When solid Al2(C4H7O3)2(Me)4 (C4H7O3 has SMILES COC(=O)C(C)[O-]) (molecular crystal, space group P21/c, 2 formula units per primitive cell, hypothetical packing copied from the Ga analogue) is calculated with r2SCAN-D4//rev-vdW-DF2 (remark: the same calculation in rev-vdW-DF2 missed its lab check on differences between like compounds; melting and decomposition are ignored; this method overstates metal-organics' vapor pressures, on average over tenfold), the log10(p_vap/Pa) at 25 °C is -3.8, the log10(p_vap/Pa) at 100 °C is 0.9, the log10(p_vap/Pa) at 150 °C is 3.0, the log10(p_vap/Pa) at 200 °C is 4.7 and the temperature at which the vapour pressure of the solid reaches 1 Torr is 401 K.
When solid Sn(NO3)4 (molecular crystal, space group P21/c, 4 formula units per primitive cell) is calculated with r2SCAN-D4//rev-vdW-DF2 (remark: the same calculation in rev-vdW-DF2 missed its lab check on differences between like compounds; melting and decomposition are ignored), the log10(p_vap/Pa) at -25 °C is -0.9, the log10(p_vap/Pa) at 25 °C is 1.9, the log10(p_vap/Pa) at 75 °C is 3.9 and the temperature at which the vapour pressure of the solid reaches 1 Torr is 303 K.
When solid Bi(Me)3 (molecular crystal, space group P-1, 2 formula units per primitive cell) is calculated with r2SCAN+rVV10//rev-vdW-DF2 (remark: the same calculation in rev-vdW-DF2 missed its lab check on differences between like compounds; melting and decomposition are ignored), the log10(p_vap/Pa) at -125 °C is -3.4, the log10(p_vap/Pa) at -75 °C is 1.0, the log10(p_vap/Pa) at -25 °C is 3.6, the log10(p_vap/Pa) at 25 °C is 5.2 and the temperature at which the vapour pressure of the solid reaches 1 Torr is 218 K.
When solid Ga2(C8H15N2)2(Et)4 (C8H15N2 has SMILES CCC(C)N=C1CCC[N-]1) (molecular crystal, space group P21/c, 2 formula units per primitive cell, hypothetical packing copied from the Al analogue) is calculated with r2SCAN+rVV10//rev-vdW-DF2 (remark: the same calculation in rev-vdW-DF2 missed its lab check on differences between like compounds; melting and decomposition are ignored), the log10(p_vap/Pa) at 25 °C is -4.0, the log10(p_vap/Pa) at 75 °C is -0.8, the log10(p_vap/Pa) at 125 °C is 1.6, the log10(p_vap/Pa) at 175 °C is 3.4 and the temperature at which the vapour pressure of the solid reaches 1 Torr is 411 K.
We ran rev-vdW-DF2 on Ir4F20 (solid) (molecular crystal, space group P21/c, 2 formula units per primitive cell, hypothetical packing copied from the Rh analogue) (remark: this method missed its lab check on differences between like compounds; melting and decomposition are ignored; the crystal's vibrations may need more k-points; this functional's sublimation energies depend on the pseudopotentials) and found that its log10(p_vap/Pa) at 25 °C is -1.5, its log10(p_vap/Pa) at 50 °C is 0.1, its log10(p_vap/Pa) at 100 °C is 2.5, its log10(p_vap/Pa) at 150 °C is 4.4 and its temperature at which the vapour pressure of the solid reaches 1 Torr is 364 K.
We ran rev-vdW-DF2 on crystalline Ga(C2H7N)H3 (C2H7N SMILES: CNC) (molecular crystal, space group C2/c, 4 formula units per primitive cell) (remark: this method missed its lab check on differences between like compounds; melting and decomposition are ignored; this method overstates metal-organics' vapor pressures, on average over tenfold; this functional's sublimation energies depend on the pseudopotentials) and found that its log10(p_vap/Pa) at -25 °C is -0.2, its log10(p_vap/Pa) at 25 °C is 2.2, its log10(p_vap/Pa) at 75 °C is 4.0 and its temperature at which the vapour pressure of the solid reaches 1 Torr is 296 K.
We ran r2SCAN+rVV10//rev-vdW-DF2 on solid Sn(C6H11S)4 (C6H11S has SMILES [S-]C1CCCCC1) (molecular crystal, space group P42/n, 2 formula units per primitive cell) (remark: the same calculation in rev-vdW-DF2 missed its lab check on differences between like compounds; melting and decomposition are ignored; a very soft mode may overstate the entropy and pressure) and found that its log10(p_vap/Pa) at 25 °C is -10.0, its log10(p_vap/Pa) at 175 °C is 0.5, its log10(p_vap/Pa) at 225 °C is 2.6, its log10(p_vap/Pa) at 275 °C is 4.3 and its temperature at which the vapour pressure of the solid reaches 1 Torr is 485 K.
When solid Cu(C5H2F7N2)2 (C5H2F7N2 has SMILES N=C(C(F)=C([NH-])C(F)(F)F)C(F)(F)F) (molecular crystal, space group P21/c, 2 formula units per primitive cell) is calculated with PBE0-D4//rev-vdW-DF2 (remark: the same calculation in rev-vdW-DF2 missed its lab check on differences between like compounds; melting and decomposition are ignored; this method overstates metal-organics' vapor pressures, on average over tenfold), the log10(p_vap/Pa) at 25 °C is -0.3, the log10(p_vap/Pa) at 50 °C is 1.2, the log10(p_vap/Pa) at 100 °C is 3.5, the log10(p_vap/Pa) at 150 °C is 5.3 and the temperature at which the vapour pressure of the solid reaches 1 Torr is 342 K.
When solid Mg2(dmamp)2(acac)2 (molecular crystal, space group P-1, 1 formula unit per primitive cell) is calculated with PBE0-D4//rev-vdW-DF2 (remark: the same calculation in rev-vdW-DF2 missed its lab check on differences between like compounds; melting and decomposition are ignored; this method overstates metal-organics' vapor pressures, on average over tenfold), the log10(p_vap/Pa) at 25 °C is -1.3, the log10(p_vap/Pa) at 100 °C is 3.0, the log10(p_vap/Pa) at 150 °C is 4.9, the log10(p_vap/Pa) at 200 °C is 6.5 and the temperature at which the vapour pressure of the solid reaches 1 Torr is 356 K.
We ran PBE0-D4//rev-vdW-DF2 on solid Pb(Me)4 (molecular crystal, space group Pa-3, 8 formula units per primitive cell) (remark: the same calculation in rev-vdW-DF2 missed its lab check on differences between like compounds; melting and decomposition are ignored; this method overstates metal-organics' vapor pressures, on average over tenfold; the crystal has an imaginary mode) and found that its log10(p_vap/Pa) at -125 °C is -3.2, its log10(p_vap/Pa) at -75 °C is 1.3, its log10(p_vap/Pa) at -25 °C is 4.0, its log10(p_vap/Pa) at 25 °C is 5.7 and its temperature at which the vapour pressure of the solid reaches 1 Torr is 211 K.
When solid V(acac)2O (molecular crystal, space group P-1, 2 formula units per primitive cell) is calculated with r2SCAN+rVV10//rev-vdW-DF2 (remark: the same calculation in rev-vdW-DF2 missed its lab check on differences between like compounds; melting and decomposition are ignored), the log10(p_vap/Pa) at 25 °C is -7.9, the log10(p_vap/Pa) at 125 °C is -1.4, the log10(p_vap/Pa) at 175 °C is 0.7, the log10(p_vap/Pa) at 225 °C is 2.4 and the temperature at which the vapour pressure of the solid reaches 1 Torr is 488 K.
We ran PBE0-D4//rev-vdW-DF2 on solid Ga(C3H9As)Br3 (C3H9As has SMILES C[As](C)C) (molecular crystal, space group P21/m, 2 formula units per primitive cell) (remark: the same calculation in rev-vdW-DF2 missed its lab check on differences between like compounds; melting and decomposition are ignored; this method overstates metal-organics' vapor pressures, on average over tenfold) and found that its log10(p_vap/Pa) at 25 °C is -4.7, its log10(p_vap/Pa) at 100 °C is -0.6, its log10(p_vap/Pa) at 150 °C is 1.3, its log10(p_vap/Pa) at 200 °C is 2.8 and its temperature at which the vapour pressure of the solid reaches 1 Torr is 448 K.
We ran r2SCAN+rVV10//rev-vdW-DF2 on solid In(C5H10NOS)(Et)2 (C5H10NOS has SMILES CCN(CC)C(=O)[S-]) (molecules joined by long bonds, space group P21/c, 4 formula units per primitive cell) (remark: the same calculation in rev-vdW-DF2 missed its lab check on differences between like compounds; melting and decomposition are ignored) and found that its log10(p_vap/Pa) at 25 °C is -4.6, its log10(p_vap/Pa) at 50 °C is -2.7, its log10(p_vap/Pa) at 100 °C is 0.2, its log10(p_vap/Pa) at 150 °C is 2.4 and its temperature at which the vapour pressure of the solid reaches 1 Torr is 417 K.
When Ru(C5H5)(CO)2Cl (solid) (molecular crystal, space group P21/c, 4 formula units per primitive cell) is calculated with r2SCAN-D4//rev-vdW-DF2 (remark: the same calculation in rev-vdW-DF2 missed its lab check on differences between like compounds; melting and decomposition are ignored; this method overstates metal-organics' vapor pressures, on average over tenfold), the log10(p_vap/Pa) at 25 °C is -0.4, the log10(p_vap/Pa) at 50 °C is 0.9, the log10(p_vap/Pa) at 100 °C is 2.8, the log10(p_vap/Pa) at 150 °C is 4.3 and the temperature at which the vapour pressure of the solid reaches 1 Torr is 354 K.
When solid Ti2(C6H18N4Si)2(NMe2)4 (C6H18N4Si has SMILES CN(C)[Si]([N-2])(N(C)C)N(C)C) (molecular crystal, space group P-1, 1 formula unit per primitive cell) is calculated with PBE0-D4//rev-vdW-DF2 (remark: the same calculation in rev-vdW-DF2 missed its lab check on differences between like compounds; melting and decomposition are ignored; this method overstates metal-organics' vapor pressures, on average over tenfold), the log10(p_vap/Pa) at 25 °C is -1.8, the log10(p_vap/Pa) at 150 °C is 4.6, the log10(p_vap/Pa) at 200 °C is 6.2, the log10(p_vap/Pa) at 250 °C is 7.5 and the temperature at which the vapour pressure of the solid reaches 1 Torr is 365 K.
When solid Nb2Br10 (molecular crystal, space group P-1, 1 formula unit per primitive cell) is calculated with rev-vdW-DF2 (remark: this method missed its lab check on differences between like compounds; melting and decomposition are ignored; this functional's sublimation energies depend on the pseudopotentials), the log10(p_vap/Pa) at 25 °C is -2.4, the log10(p_vap/Pa) at 75 °C is 0.1, the log10(p_vap/Pa) at 125 °C is 1.9, the log10(p_vap/Pa) at 175 °C is 3.4 and the temperature at which the vapour pressure of the solid reaches 1 Torr is 405 K.
We ran PBE0-D4//rev-vdW-DF2 on SbCl5 (solid) (molecular crystal, space group C2221) (remark: the same calculation in rev-vdW-DF2 missed its lab check on differences between like compounds; melting and decomposition are ignored) and found that its log10(p_vap/Pa) at -50 °C is -1.0, its log10(p_vap/Pa) at 0 °C is 1.5, its log10(p_vap/Pa) at 25 °C is 2.4, its log10(p_vap/Pa) at 50 °C is 3.2 and its temperature at which the vapour pressure of the solid reaches 1 Torr is 289 K.
When solid Ga(PMe3)Cl3 (molecular crystal, space group P21/m, 2 formula units per primitive cell, hypothetical packing copied from the Al analogue) is calculated with r2SCAN-D4//rev-vdW-DF2 (remark: the same calculation in rev-vdW-DF2 missed its lab check on differences between like compounds; melting and decomposition are ignored; this method overstates metal-organics' vapor pressures, on average over tenfold), the log10(p_vap/Pa) at 25 °C is -3.6, the log10(p_vap/Pa) at 125 °C is 1.3, the log10(p_vap/Pa) at 175 °C is 2.9, the log10(p_vap/Pa) at 225 °C is 4.1 and the temperature at which the vapour pressure of the solid reaches 1 Torr is 423 K.
We ran r2SCAN+rVV10//rev-vdW-DF2 on solid Ga2(C4H7O3)2(Me)4 (C4H7O3 has SMILES COC(=O)C(C)[O-]) (molecular crystal, space group P21/c, 2 formula units per primitive cell) (remark: the same calculation in rev-vdW-DF2 missed its lab check on differences between like compounds; melting and decomposition are ignored) and found that its log10(p_vap/Pa) at 25 °C is -5.4, its log10(p_vap/Pa) at 75 °C is -1.9, its log10(p_vap/Pa) at 125 °C is 0.7, its log10(p_vap/Pa) at 175 °C is 2.8 and its temperature at which the vapour pressure of the solid reaches 1 Torr is 431 K.
We ran r2SCAN-D4//rev-vdW-DF2 on solid Al(C3H9As)Br3 (C3H9As has SMILES C[As](C)C) (molecular crystal, space group P21/m, 2 formula units per primitive cell, hypothetical packing copied from the Ga analogue) (remark: the same calculation in rev-vdW-DF2 missed its lab check on differences between like compounds; melting and decomposition are ignored; this method overstates metal-organics' vapor pressures, on average over tenfold) and found that its log10(p_vap/Pa) at 25 °C is -0.2, its log10(p_vap/Pa) at 75 °C is 2.1, its log10(p_vap/Pa) at 125 °C is 3.8, its log10(p_vap/Pa) at 175 °C is 5.1 and its temperature at which the vapour pressure of the solid reaches 1 Torr is 349 K.
When solid Zn2(S2CNEt2)2(Et)2 (molecular crystal, space group P21/c, 2 formula units per primitive cell) is calculated with r2SCAN+rVV10//rev-vdW-DF2 (remark: the same calculation in rev-vdW-DF2 missed its lab check on differences between like compounds; melting and decomposition are ignored), the log10(p_vap/Pa) at 25 °C is -5.0, the log10(p_vap/Pa) at 100 °C is -0.5, the log10(p_vap/Pa) at 150 °C is 1.6, the log10(p_vap/Pa) at 200 °C is 3.2 and the temperature at which the vapour pressure of the solid reaches 1 Torr is 438 K.
When solid Al(thf)Cl3 (molecular crystal, space group P21, hypothetical packing copied from the Ga analogue) is calculated with PBE0-D4//rev-vdW-DF2 (remark: the same calculation in rev-vdW-DF2 missed its lab check on differences between like compounds; melting and decomposition are ignored; this method overstates metal-organics' vapor pressures, on average over tenfold), the log10(p_vap/Pa) at 25 °C is -1.0, the log10(p_vap/Pa) at 75 °C is 1.3, the log10(p_vap/Pa) at 125 °C is 3.1, the log10(p_vap/Pa) at 175 °C is 4.5 and the temperature at which the vapour pressure of the solid reaches 1 Torr is 369 K.
When solid Sn(dmae)2 (molecular crystal, space group Aea2, 2 formula units per primitive cell) is calculated with r2SCAN-D4//rev-vdW-DF2 (remark: the same calculation in rev-vdW-DF2 missed its lab check on differences between like compounds; melting and decomposition are ignored; this method overstates metal-organics' vapor pressures, on average over tenfold), the log10(p_vap/Pa) at 25 °C is 0.0, the log10(p_vap/Pa) at 50 °C is 1.2, the log10(p_vap/Pa) at 100 °C is 3.0, the log10(p_vap/Pa) at 150 °C is 4.4 and the temperature at which the vapour pressure of the solid reaches 1 Torr is 347 K.
We ran r2SCAN+rVV10//rev-vdW-DF2 on solid Ru(C4H6)(CO)3 (C4H6 has SMILES C=CC=C) (molecular crystal, space group Pnma, 4 formula units per primitive cell, hypothetical packing copied from the Fe analogue) (remark: the same calculation in rev-vdW-DF2 missed its lab check on differences between like compounds; melting and decomposition are ignored) and found that its log10(p_vap/Pa) at -50 °C is -2.7, its log10(p_vap/Pa) at 0 °C is 0.6, its log10(p_vap/Pa) at 25 °C is 1.8, its log10(p_vap/Pa) at 50 °C is 2.8 and its temperature at which the vapour pressure of the solid reaches 1 Torr is 307 K.